With PBEsol, we obtain for Ru2AlGa3 (space group C2) a formation enthalpy of -0.51 eV atom⁻¹.
With PET-OMat-S (machine-learned potential), we obtain for VWMo2Si8 (space group Cmm2) a formation enthalpy of -0.44 eV atom⁻¹.
Calculations on SrTa2O6 (space group P-31m) with LDA (remark: doubtful: it includes the strain energy of another functional's geometry) yield a formation enthalpy of -3.35 eV atom⁻¹.
With HSE06, we obtain for MgHg2Hf3Ti3Ag3 (space group Cmm2) a formation enthalpy of -0.11 eV atom⁻¹.
Calculations on Y7Ni2Te2 (space group Imm2) with HSE06 yield a formation enthalpy of -0.78 eV atom⁻¹.
Calculations on Rb3KZn2Pb2 (space group Pm) with PBEsol yield a formation enthalpy of -0.09 eV atom⁻¹.
Calculations on Ca2SnS3O (space group Pmc21) with GAM (remark: doubtful: it includes the strain energy of another functional's geometry) yield a formation enthalpy of -1.24 eV atom⁻¹.
With AM05, we obtain for La2Lu2Te2SeS (space group P2/m) (remark: doubtful: it includes the strain energy of another functional's geometry) a formation enthalpy of -1.57 eV atom⁻¹.
Calculations on Ba2Cd (space group I4/mmm) with PBEsol yield a formation enthalpy of -0.23 eV atom⁻¹.
Calculations on ZrSc2RhCu2Al3 (space group Amm2) with PBEsol yield a formation enthalpy of -0.58 eV atom⁻¹.
With r²SCAN, we obtain for Pt3AuZn4 (space group P4/mmm) a formation enthalpy of -0.52 eV atom⁻¹.
With r²SCAN, we obtain for Ir2Cu3Al5 (space group C2/m) a formation enthalpy of -0.52 eV atom⁻¹.